amorphous Al$_2$O$_3$ surface with an F coverage of 7.2 nm⁻², reaction Al(HCOO)* + 2 F* → Al vacancy + AlF2(HCOO)(g) at a top Al atom (originally bonded to 2 O and 2 F), 1.11 nm² cell / HSE06-D3(BJ)//r²SCAN+rVV10 (remark: not checked against measurements; one patch of a glass that a learned potential made; the surface is metastable, as it has a lower form) / E$_{des}$ of the etch product: 3.20 eV
α-AlF$_3$(01$\bar{1}$2) with one extra AlF$_3$ formula unit, reaction Al(Me2amd)3* → Al(Me2amd)3(g) (Me2amd = N,N'-dimethylacetamidinate) at the added Al atom (originally bonded to 5 F), 1.92 nm² cell / ωB97M-V//r²SCAN+rVV10 (remark: not checked against measurements; a state may be metastable) / E$_{des}$ of the etch product: 3.58 eV